1. CaSi2O5 (space group P21/c), (100) surface: r2SCAN+rVV10 (remark: about 3.3 eV more on a face of like energy) EA (semi-local DFT) -1.03 eV, semi-local DFT ionization potential (IP) 4.63 eV